r2SCAN predicts that the silicon–vacancy pair moving on the copper sublattice in Cu (space group Fm-3m, No. 225) (path: the lowest for long-range travel) has an E_m of 0.77 eV. RPBE//rev-vdW-DF2 predicts that Mo(cyclo[CCHCHCHCH])Cp adsorbed on Si-terminated tetragonal MoSi2(112) (remark: the same calculation in rev-vdW-DF2 missed its lab check; some starts fell apart, so it may be short-lived) has a formation energy (reference species: Mo(s), CH4(g), H2(g)) of 12.56 eV. r2SCAN+rVV10 gives the band of the O-H stretch of weakly hydrogen-bonded OH bonded to Al (the lower in wavenumber of 2 such; 5 modes per cell) on AlN(0001), with OH on three in four of the top Al atoms and H2O on the rest (1.0 nm² cell) (remark: the slab has an unscreened polarization field; noisy force constants) a bond-parallel Cartesian force constant k_∥ between the two bonded atoms of 47.1 eV/Å². ωB97X-D3(BJ) predicts that the transition state of the gas-phase reaction Si(CH3)3(NHSi(CH3)3) + Si(NH2)4 → Si(CH3)3(NHSi(NH2)3) + Si(CH3)3(NH2) (singlet path; second reactant: a molecular model of an amino group; surface modeled: silicon nitride) has a bond-forming H···N distance of 1.11 angstrom and a Mayer bond index for the forming H-N bond of 0.67. r2SCAN+rVV10 gives the reaction SiH2Cl2(g) → SiH2Cl* + Cl* (dissociative adsorption; the two halves go to the two atoms of one dimer) at whichever two nearby dimer atoms give the lowest path (bare Si and bare Si) on clean Si(001)-2x1 with its in-plane lattice constant changed by −1.5% (slab model with a 2.29 nm² lateral cell) a ZPE correction to the activation barrier, relative to the adsorbed state of -0.01 eV, a ZPE(TS) − ZPE(separated reactants) of 0.00 eV, a ZPE contribution to the adsorption energy of the precursor state before reaction of 0.02 eV and a ZPE(product) − ZPE(separated reactants) of 0.02 eV. r2SCAN predicts that boron interstitial at an intrinsic-type stacking fault with (111) fault plane in Ir (space group Fm-3m, No. 225) has a boron Bader net charge at the most energetically favourable site within the fault of 0.34 e, a nearest-neighbor distance of B at the most stable fault site of 2.043 angstrom, a QTAIM charge of B at a site remote from the fault of 0.39 e, a distance between B and its closest neighboring atom, far from the fault of 2.055 angstrom and a relaxation volume far from the fault of 8.7 Å³. r2SCAN predicts that an O atom (bonded to 4 Zn; to 5 Zn without the defect; 3.62 Å from the defect) at an O vacancy (charge +2; the missing O was bonded to 1 In, 2 Ga and 1 Zn; nearest metals In at 2.4 Å, Ga at 2.5 Å, Zn at 2.5 Å, Ga at 2.7 Å and Ga at 3.3 Å) in low-density a-InGaZnO4 (ρ = 5.53 g/cm³) (remark: such values missed their lab check; a learned potential made the glass) has an oxygen-17 quadrupolar coupling C_Q of 1.72 MHz and an asymmetry parameter of the nuclear quadrupole interaction of 0.42. r2SCAN gives Ru2Al3 (space group I4/mmm) (Os2Al3-type structure, in tension along [100], other stresses relaxed) a true stress in tension at 13.8% strain of 24.0 GPa and a true stress in tension at 15% strain of 22.7 GPa. transition-state theory on rev-vdW-DF2//r2SCAN+rVV10 gives the reaction TiCl4 → TiCl3* + Cl* at a full inhibitor layer of acetylacetone (enol) (bound by Hacac → C5H7O2* + ½ H2; 3.4 per nm²), less one molecule per cell, on clean TiN(100) (10 Pa gas pressure, 1.78 nm² cell) (remark: not checked against measurements; from a constrained structure, not a true saddle; the adsorbed precursor is ionized, so this holds only at about one per cell; the rate leaves out the wait in a deeper state, so may be far too fast; the top may be a constrained point on the way into the layer; with estimated vibrations) a base-10 logarithm of the unimolecular rate constant from the adsorbed state in s⁻¹ at 250 °C of 9.4. scalar-relativistic r2SCAN gives an isolated neutral Ne–Ru atom pair (lowest-energy state found, ratio of the interatomic potential to the unscreened nuclear repulsion) (remark: not checked against measurements) a screening function of the repulsive pair potential at 1.1 Å of 0.00775, a screening function of the repulsive pair potential at 1.2 Å of 0.00547, a screening function of the repulsive pair potential at 1.3 Å of 0.00385, a screening function of the repulsive pair potential at 1.4 Å of 0.00272, a screening function of the repulsive pair potential at 1.5 Å of 0.00190 and a screening function of the repulsive pair potential at 1.6 Å of 0.00135. r2SCAN on r2SCAN+rVV10 geometries gives an F atom (bonded to Si; accepting an H bond from O; one of 2 alike) of intact adsorbed SiF2 on amorphous Al2O3 with 7.2 OH per nm² (coverage 0.90 per nm²) (remark: one small patch, and a learned potential made the glass; the surface is metastable, as it has a lower form; a bond of the surface opens) a net Bader charge of the fluorine atom in the ground state of -0.88 e, a final-state partial charge on F from Bader analysis, including the charge of the core hole of -0.06 e, a Bader electrons gained by the adsorbate upon core-hole creation (overestimates the charge transfer) of 0.12 and a highest minus lowest initial-state F 1s core-level shift (CLS) among like atoms of 0.20 eV. rev-vdW-DF2 gives an ordered monolayer of the phosphonic acid C11H25O4P (R-PO(OH)2 → RPO3H* + ½ H2, R = 11-hydroxyundecyl) on bare W(110) surface (coverage 4.72 molecules nm⁻², 1 per surface cell) (remark: this kind of calculation missed its lab check; such changes were mostly too negative) a work function shift ΔΦ on coating of -3.46 eV. PBE0-D3(BJ)//ωB97X-D3(BJ) gives the gas-phase dissociative ionization e⁻ + GaMe3(CO) → GaMe3⁺ + CO + 2 e⁻ (remark: not checked against measurements) a thermochemical reaction threshold ΔE(0 K) of 8.63 eV. transition-state theory on optB88-vdW//r2SCAN+rVV10 predicts that the reaction MoCl5 → MoCl4* + Cl* at a full inhibitor layer of methanesulfonic acid (bound by MeSO3H → CH3SO3* + ½ H2; 5.9 per nm²) on clean Mo(110) surface (10 Pa gas pressure, 1.54 nm² cell) (remark: not checked against measurements; each molecule is taken to wait as the bound ion; the adsorbed precursor is ionized, so this holds only at about one per cell; the inhibitors move aside, over an unknown barrier; with estimated vibrations) has a base-10 logarithm of the unimolecular rate constant from the adsorbed state in s⁻¹ at 400 °C of -9.9. HSE06 gives single hydrogen atom at an oxygen vacancy site in amorphous In-Ga-Zn oxide, cation ratio In:Ga:Zn = 1:4:1 (mean over 3 sites with 1 In + 1 Ga + 1 Zn around the site, Fermi level at the conduction band minimum, against ½O2 and ½H2) (remark: a learned potential made the glass; not checked against measurements; some of its traps are shallow in r2SCAN, and may ionise in a larger cell) a formation energy of the defect in the -1 charge state of 4.18 eV. r2SCAN+rVV10//rev-vdW-DF2 gives Hf(HBr)(NH2)Br adsorbed on Hf/N-terminated HfN(100) (remark: the same calculation in rev-vdW-DF2 missed its lab check; the program warned about an electronic state) a formation energy referenced to solid Hf and gas-phase HBr, NH3 and H2 of -4.31 eV. harmonic transition-state theory on optB88-vdW//rev-vdW-DF2 predicts that the reaction cyclo[CH(SiH3)CHCHCHCH]* → cyclo[CH(SiH2)CHCHCHCH]* + H* on Si-terminated TiSi(210) (axes b < c < a) (remark: the same calculation in rev-vdW-DF2 missed its lab check on barriers) has a log10 of the forward rate constant in s⁻¹ at 200 °C of 11.2, a log10 of the forward rate constant in s⁻¹ at 300 °C of 11.6, a log10 of the forward rate constant in s⁻¹ at 400 °C of 11.8, a log10 of the reverse rate coefficient in s⁻¹ per surface site at 300 °C, for unit coverages of the reacting species of 11.1 and a log10 of the reactive sticking coefficient at 300 °C of 0.0. r2SCAN + T-matrix and Boltzmann transport predicts that C_i in cubic BAs (space group F-43m, No. 216) (net charge +1, 1 unpaired e⁻, 1E20 defects/cc, free-carrier scattering omitted) (remark: this method missed its lab check on dopants that give free carriers; leaves out scattering by the defect's spin or reorientation) has a lattice thermal conductivity κ_L at room temperature for a boundary mean free path of 20 nm of 19.1 W/mK, a lattice thermal conductivity κ_L at room temperature for a boundary mean free path of 100 nm of 50.8 W/mK and a lattice thermal conductivity κ_L at room temperature for a boundary mean free path of 1000 nm of 95.6 W/mK. B3LYP-D4/C-PCM with 12 explicit outer waters gives [Cd(CH2N5)(H2O)5]+ in water (octahedral, singlet, ligand bound by 1 ring N; ligand, in any protonation state: 5-aminotetrazolate) an average Cd–N(ring) bond length of 2.277 angstrom, a ⟨r(Cd–OH2)⟩ of 2.378 angstrom, a number of solute–outer water hydrogen bonds with the solute as donor of 10 and a number of H-bonds accepted by the solute from the outer waters of 5. LC-ωPBE-D3(BJ)/SMD//B3LYP-D4 gives the cleavage of the Ge–Si bond by aqueous F⁻ in the GeH(SiH3)(OH)-SiH3 cluster model of SiGe (3 additional explicit water molecules, 1 M etchant, direct pathway without adduct formation) (remark: this method missed its lab check; ωB97M-V's barriers for Ge and SiGe are far above those from measured etch rates) a maximum Gibbs energy rise from the reactants or any minimum to a later transition state at 25 °C of 155.9 kJ/mol and a log₁₀(k_TST/s⁻¹) per bond (25 °C, [etchant] = 1 M) of -14.5. PBEsol + Boltzmann transport with a constant mean free path predicts that LiIn (space group Fd-3m, No. 227) (r2SCAN-relaxed structure) (remark: not checked against measurements; the lattice has imaginary phonons at 295 K in one or more functionals) has a three-axis average of the transverse orbital MR at a field-mean free path product of 100 T nm of 4.2 %, a three-axis average of the transverse orbital MR at a field-mean free path product of 1000 T nm of 130 %, a longitudinal orbital magnetoresistance Δρ/ρ at Bℓ = 100 T nm, averaged over three axes of 2.8 % and a longitudinal orbital magnetoresistance Δρ/ρ at Bℓ = 1000 T nm, averaged over three axes of 60 %. r2SCAN-D4//ωB97X-D3(BJ) predicts that the gas-phase dissociative ionization e⁻ + IrH(CO)2 → IrH(CO) + CO⁺ + 2 e⁻ (remark: not checked against measurements) has a thermochemical reaction threshold ΔE(0 K) of 16.20 eV. r2SCAN-D4//ωB97X-D3(BJ) predicts that the bimolecular gas-phase abstraction step SiH3 + GaF3 → SiH3F + GaF2 (remark: the same calculation in ωB97M-V missed its lab check on activation energies) has an enthalpy of activation at 298 K (doublet pathway, from separated reactants) of -51.3 kJ/mol. r2SCAN+rVV10 predicts that polar orthorhombic (Pca21) ZrO2 with In on 12.5% of the cation sites and Ta on 12.5% of the cation sites (stress-free, one quasi-random Zr24In4Ta4O64 cell) has a volumetric mass density of 6.770 g/cm^3 and an effective phonon frequency of the polar modes of 300 1/cm. r2SCAN predicts that As_O in baddeleyite-type HfO2 (q = -1, 3-fold coordinated O site, host O–Hf bond lengths 2.04–2.14 Å) (remark: such values missed their lab check, which had only other elements; the frozen core may make Hf's shifts 10 to 20% too large) has an initial-state Hf 4f core-level shift (CLS) in binding energy vs. pristine bulk, mean over 2 atoms 2.4 Å from the defect centre of -0.53 eV, an initial-state chemical shift of the hafnium 4f binding energy for one atom 2.6 Å from the centre of the defect, referenced to the perfect lattice of -0.22 eV, an initial-state chemical shift of the hafnium 4f binding energy for one atom 2.8 Å from the centre of the defect, referenced to the perfect lattice of -0.20 eV and an initial-state chemical shift of the hafnium 4f binding energy for one atom 3.1 Å from the centre of the defect, referenced to the perfect lattice of -0.14 eV. rev-vdW-DF2 predicts that HCHO(ads) on the mixed Ni–Si termination of NiSi(010) (unit cell edges b < a < c) has a minimum adsorbate–surface C–Si distance of 1.95 angstrom, a minimum adsorbate–surface O–Si distance of 1.68 angstrom, an intra-adsorbate C–H bond length of 1.10 angstrom and an intra-adsorbate C–O bond length of 1.44 angstrom. r2SCAN+rVV10 predicts that a C atom (in C4H12NSi; bonded to 3 H and C; one of 2 alike) of the adsorbed product of the step O-H* + SiH2(NEt2)2 → O-SiH2(NEt2)* + HNEt2 on α-cristobalite SiO2(101) with 4.9 single silanols per nm² (coverage 0.61 per nm²) (remark: the product may have lower forms) has a bond distance R(C–H) of 1.09 angstrom, a C–C bond length of 1.52 angstrom and a vertical position with respect to the top non-H surface atom prior to adsorption of 1.7 angstrom. transition-state theory with Eckart tunneling on CCSD(T)//ωB97X-D3(BJ) predicts that MoO2Br2 + CH4 → Mo(CH3O)(OH)Br2 (addition, gas phase) (remark: not checked against measurements; needs a change of spin, so may be far slower; may be far slower at low pressure; a path in another spin may be far faster; its basis overbinds saddles with such heavy atoms, so the barrier is probably too low) has a log10 of the singlet-channel high-pressure limiting rate coefficient in cm³ molecule⁻¹ s⁻¹ at 100 °C of -57.9, a log10 of the singlet-channel high-pressure limiting rate coefficient in cm³ molecule⁻¹ s⁻¹ at 200 °C of -48.5, a log10 of the singlet-channel high-pressure limiting rate coefficient in cm³ molecule⁻¹ s⁻¹ at 300 °C of -42.3 and a log10 of the singlet-channel high-pressure limiting rate coefficient in cm³ molecule⁻¹ s⁻¹ at 400 °C of -37.9. r2SCAN ΔSCF on r2SCAN+rVV10 geometries gives a surface Ru atom (bonded to H and 9 Ru, and to 2 C of the adsorbate; 0.2 Å above the adsorbate-free surface's top heavy atom) beside the adsorbed product of the step Et* → CH2=CH2* + H* (earlier: Et is adsorbed alone) on clean Ru(0001) surface (surface coverage 0.99 nm⁻²) (remark: the product may have lower forms) a Ru 3d5/2 core-electron binding energy (CEBE) from E_F on a scale anchored to one measured line of 279.95 eV, a Ru 3d5/2 binding energy shift relative to the substrate peak of -0.05 eV, an initial-state Ru 3d5/2 chemical shift referenced to the substrate signal of -0.06 eV and a final-state term of ΔE_B(Ru 3d5/2) relative to the substrate peak of 0.01 eV. ωB97M-V//ωB97X-D3(BJ) gives the gas-phase dissociation 4-NCC6H4NH2⁻ → C7H4N (SMILES N#Cc1cc[c]cc1) + NH2⁻ (parent molecule: 4-aminobenzonitrile) (remark: not checked against measurements; more diffuse functions might bind the anion more; the ion is at best metastable; a dipole-bound anion wouldn't show in this basis) a dissociation energy at 0 K of 3.68 eV. LAK + Landauer transport gives the fluorite CoSi2 Σ11 (113)[1-10] symmetric tilt boundary with Ta replacing Si (solute coverage of 1.07 nm⁻²) (remark: the same calculation in r2SCAN missed its lab check on pure metals' clean boundaries; may not be converged) a segregation-induced change in GB specific resistance of 0.51 fΩ m², a RA product of 2.57 fΩ m², an electron reflection coefficient R (mean) of 67.1 % and an area-normalised Landauer conductance, G/A of 0.2610 ×10¹⁵ S/m². binary-encounter-Bethe (BEB) theory on Hartree-Fock orbitals with an ωB97M-V threshold predicts that gaseous GaOI (name: iodooxogallium) (remark: not checked against measurements) has a Maxwellian electron-impact ionization rate coefficient at T_e = 2 eV of 3.1e-16 m³/s, a Maxwellian electron-impact ionization rate coefficient at T_e = 3 eV of 2.5e-15 m³/s, a Maxwellian electron-impact ionization rate coefficient at T_e = 5 eV of 1.5e-14 m³/s and a Maxwellian electron-impact ionization rate coefficient at T_e = 10 eV of 7e-14 m³/s.